Simulation summary

crystal, symmetry, system, functional, remark, result
orthorhombic SnTi3, -, "(010) facet, 5.2 Å film", PBEsol+DMFT, -, theoretical bandgap 0.00 eV
ZnCuAuRh, F-43m, "(110) facet, 8.5 Å film", r²SCAN+D3(BJ)+SOC, -, workfunction 4.87 eV
W7FeB4, C2/m, close pair, PBEsol+DMFT, -, largest screened d-shell local moment in the paramagnetic phase 1.005 μ_B; largest instantaneous d-shell magnetic moment 2.040 μ_B
FeCoPtNi, R3m, "(11-20) surface, 6.5 Å film", HSE06, -, electronic density of states near the Fermi level (within about 0.2 eV) 0.255 states/eV per atom; near-E_F spin polarization -12.85 %; largest atomic spin magnetic moment 3.377 μ_B
zinc-blende GaP, F-43m, "Cu substituting for Ga, 1 in 27", MS0, "doubtful: the moment doesn't fit the electron count, so bands are partly filled on this k-mesh", net spin magnetic moment per cell 1.25 μ_B; largest atomic spin magnetic moment 0.267 μ_B
MoWTa2, P4mm, "(110) facet, 9.0 Å film", r2SCAN, -, workfunction 4.74 eV
TcSr2O4, I4/mmm, "(001) facet, 6.4 Å film", LDA, -, workfunction 2.32 eV
Cu2RhSe4, P2/m, -, PBEsol+DMFT, -, largest screened d-shell local moment in the paramagnetic phase 0.047 μ_B; largest instantaneous d-shell magnetic moment 1.189 μ_B; quasi-particle mass in units of the bare band mass 1.015
Ca2MgPd4Sb3, P-4m2, -, HSE06, -, electronic density of states near the Fermi level (within about 0.4 eV) 0.356 states/eV per atom
Bi3Pt2Te, P-3, "Pb on the Pt site (next to 6 Bi), 1 in 12", vdW-DF3-opt1, doubtful: it includes the strain energy of another functional's geometry, ΔE_sub 1.40 eV
RhCo2, P4/nmm, "(001) surface, 10.4 Å film", PBEsol+DMFT, -, largest screened d-shell local moment in the paramagnetic phase 0.956 μ_B; largest instantaneous d-shell magnetic moment 1.696 μ_B; quasi-particle mass in units of the bare band mass 2.334
PtHgCl6, C2/m, "2D sheet, 2 layers", r²SCAN+D3(BJ), -, theoretical bandgap 1.55 eV